1. Mg2PSb3 (Cmc21, No. 36): r²SCAN (remark: doubtful) orientationally averaged electronic relative permittivity ε_r,∞ 13.81, zero-frequency electronic refractive index (directional average) 3.716
2. Cu2CdTiS4 (I-42m, No. 121), under uniaxial strain of -1.5% in the [100] direction: r²SCAN (remark: doubtful) orientationally averaged electronic relative permittivity ε_r,∞ 9.611, zero-frequency electronic refractive index (directional average) 3.100
3. LuAuSSe (R-3m, No. 166): GGA-PBEsol (remark: doubtful) orientationally averaged electronic relative permittivity ε_r,∞ 11.98, zero-frequency electronic refractive index (directional average) 3.462
4. BeO (F-43m, No. 216): LDA orientationally averaged electronic relative permittivity ε_r,∞ 3.109, zero-frequency electronic refractive index (directional average) 1.763, Δn (n_e − n_o) 0.000 [experiment: BeO (bromellite, P63mc): size of the birefringence = 0.015 (at 589 nm); BeO (hexagonal, P63mc): refractive index = 1.72 (at 589 nm); BeO (wurtzite, P63mc): electronic permittivity = 3]
5. RbAuClF2 (C2/m, No. 12): GGA-PBEsol (remark: doubtful) orientationally averaged electronic relative permittivity ε_r,∞ 2.709, zero-frequency electronic refractive index (directional average) 1.646
6. Cs3RbCu2P2 (Pm, No. 6), -1.2% equibiaxial strain in (100): GGA-PBEsol (remark: doubtful) orientationally averaged electronic relative permittivity ε_r,∞ 7.262, zero-frequency electronic refractive index (directional average) 2.695
7. Cs2SrCdCl6 (Fm-3m): AK13 orientationally averaged electronic relative permittivity ε_r,∞ 2.412, zero-frequency electronic refractive index (directional average) 1.553, Δn (n_e − n_o) 0.000
8. two-layer pseudowollastonite (CaSiO3), under uniaxial strain of +2.4% in the [001] direction: r2SCAN+D3(BJ)-ATM orientationally averaged electronic relative permittivity ε_r,∞ 2.718, zero-frequency electronic refractive index (directional average) 1.649 [experiment: unstrained CaSiO3 (pseudowollastonite, C2/c): refractive index = 1.611 (at 589 nm)]